DFT results

At the HSE06+TS level, SiSeS [P21/c] (scheme: MBD-FI, parts: layers) shows a HSE06+TS exfoliation energy of 12.3 meV Å⁻².